Simulation summary

According to CCSD(T)//PBE0-D3(BJ), the gas-phase reaction Ti(NMe2)3(OtBu) → Ti(NMe2)3(OH) + Me2C=CH2 (remark: not checked against measurements) has a reaction enthalpy change, ΔH_rxn (298 K) of 79.1 kJ mol⁻¹.

According to RPBE//rev-vdW-DF2, cyclo[CH(O)CHCHCHCHCH]_ad + O_ad → cyclo[CCH(O)CHCHCHCH]_ad + OH_ad on the (10-11) surface of Ru has a barrier height from the separately adsorbed reactants of 1.68 eV.

At the r2SCAN level, an O atom (bonded to 2 In, 1 Ga and 1 Zn; to 1 In, 1 Ga and 1 Zn without the defect; 2.54 Å from the defect) at an O vacancy holding one H (charge -1; as H on metal; the missing O was bonded to 1 In and 2 Ga; nearest metals Ga at 1.5 Å, In at 1.6 Å, Ga at 2.3 Å, Ga at 3.3 Å and Zn at 3.6 Å) in a-In–Ga–Zn–O with cation ratio In:Ga:Zn = 1:4:1 (remark: not checked against measurements; a learned potential made the glass; metals trap two of the electrons, and in HSE06 such forms are almost never as stable as charge +1; without the cell's charged background, about 0.2 eV higher per unit of positive charge; with the core hole its sign may differ) shows an O 1s binding energy shift without final-state effects, relative to the O average in the defect-free film of -0.12 eV and a defect-induced initial-state shift in the O 1s binding energy of the same atom of 0.04 eV.

At the r2SCAN+rVV10//rev-vdW-DF2 level, ZnCl* + * → Zn* + Cl* on Mo(110), with * a surface site (remark: the same calculation in rev-vdW-DF2 missed its lab check) shows a forward activation barrier from the adsorbed reactant of 0.13 eV.

According to DD-RSH-CAM, C-site Mn in 4H-CSi (P63mc) (on the 2a site with 4 Si neighbours at a mean 1.89 Å) has a Mn–Si nearest-neighbour bond length for charge 0 of 2.12 Å, an off-center displacement of Mn (charge state 0) of 1.08 Å, a Mn–Si nearest-neighbour bond length for charge -1 of 2.07 Å and an off-center displacement of Mn (charge state -1) of 1.05 Å.

At the PBEsol level, intergranular aluminum vacancy transport in CsCl-type IrAl along the Σ3 (112)[1-10] symmetrical tilt boundary (remark: not checked against measurements) shows a segregation energy relative to the same defect in bulk IrAl (negative = favourable) of 0.35 eV.

According to transition-state theory on ωB97M-V//r2SCAN+rVV10, the reaction OH* + Hhfac → hfac* + H2O (Hhfac = hexafluoroacetylacetone (enol)) on SiOCH, modeled as methylated amorphous SiO2 with 2.8 Si-CH3 and 1.4 OH per nm² (1.45 nm² cell, gas at 10 Pa) (remark: r2SCAN+rVV10 missed its lab check on sticking probabilities; one patch of a glass that a learned potential made; the slab may have a lower form) has a log10(net TOF / s⁻¹) at 150 °C, without competing reactions of -4.9, a log10(net TOF / s⁻¹) at 250 °C, without competing reactions of -4.3, a log10(net TOF / s⁻¹) at 350 °C, without competing reactions of -3.8 and a log10(net TOF / s⁻¹) at 450 °C, without competing reactions of -3.5.

According to r2SCAN+rVV10, Hf0.5Zr0.5O2 (polar orthorhombic, Pca2_1) with Y on 6.25% of cation sites and O-site vacancies of which 1.56% of O sites are compensating and 3.12% uncompensated (stress-free, one quasi-random Hf15Zr15Y2O61 cell, single domain, axis 1 the long one and 3 along the polarization as counted from fluorite) (remark: not checked against measurements) has an elastic modulus C44 of 83 GPa, an elastic modulus C55 of 79 GPa and an elastic modulus C66 of 113 GPa.

At the PBEsol level, the perovskite phase of BaTiO3 ((001) film at +2% biaxial strain, space group Amm2, pseudocubic axes a ≤ b) (remark: not checked against measurements) shows an a-axis length of 4.070 Å, a cell parameter along the b axis of 4.070 Å, a lattice parameter c of 3.911 Å, a cell volume divided by the number of formula units of 64.78 Å³ and an average cation–anion–cation bond angle between linked octahedra of 171.0 degrees.

According to r2SCAN+rVV10, H2 adsorbed on a full inhibitor layer of aniline (bound by aniline + OH* → C6H6N* + H2O; 4.2 per nm²) on OH-terminated amorphous HfO2 (6.7 OH nm⁻²) (1.19 nm² cell) (remark: one patch of a glass that a learned potential made) has a change in the surface-normal dipole moment per cell on adsorption, positive if its positive end is on the vacuum side of 0.01 e Å, a ZPE correction to the adsorption energy of 0.11 eV and a harmonic adsorption entropy at 250 °C and 1 bar of -103 J/(mol K).

At the HSE06 on r2SCAN geometries level, an O atom (bonded to 2 Ga and 2 Zn; 3.07 Å from the defect) at an O vacancy (charge 0; the missing O was bonded to 2 In and 1 Ga; nearest metals In at 1.7 Å, In at 2.3 Å, Ga at 2.4 Å, Ga at 3.1 Å and Zn at 3.5 Å) in amorphous In-Ga-Zn oxide (In:Ga:Zn = 3:1:2) (remark: such values missed their lab check; a learned potential made the glass; it may ionize in a larger cell) shows a ¹⁷O quadrupolar coupling constant C_Q of -3.25 MHz.

According to r2SCAN, F on O's site in amorphous InGaZnO4 (charge +1, as a fluoride ion, with F bonded to Ga at 1.88 Å, Zn at 2.20 Å, In at 2.28 Å) (remark: a learned potential made the glass) has a highest harmonic vibrational frequency of the defect atoms (host fixed) of 471 cm⁻¹ and a q_Bader of that F of -0.80 e.